bare monoclinic ZrO2(-111), C atom (bonded to 3 H and C; 1.9 Å above the adsorbate-free surface's top heavy atom; one of 2 alike) of intact adsorbed AlEt3, coverage 0.75 per nm² by r²SCAN on r²SCAN+rVV10 geometries => ground-state Bader charge of C -0.01 e, q_Bader(C) with the core hole (hole charge included) -1.09 e, Bader electrons gained by the adsorbate upon core-hole creation (overestimates the charge transfer) 0.10, CLS_max − CLS_min for C 1s over like atoms (initial state) 0.30 eV
fluorinated monoclinic HfO₂(1̄11) surface (18.3 F/nm²), C atom (bonded to O and Co; C-O 1.14 Å, C-Co 1.80 Å; one of 5 alike) of intact adsorbed dicobalt hexacarbonyl tert-butylacetylene, at a coverage of 0.76/nm² by r²SCAN on r²SCAN+rVV10 geometries (remark: the surface is metastable, as it has a lower form; a bond of the surface opens; less sure, as electrons probably drifted into a level that the hole pulls down) => q_Bader(C) with the core hole (hole charge included) 0.47 e, Bader electrons gained by the adsorbate upon core-hole creation (overestimates the charge transfer) 0.05
4H-silicon carbide, F_C-Ti_Si complex, polytype 4H, defect charge +3, positions: C (4-fold Si coordination, 1.88-1.90 Å) and Si (4-fold C coordination, 1.88-1.89 Å) by r2SCAN => mean Bader charge per atom for 2 C atoms lying 3.8 Å from the defect center -2.73 e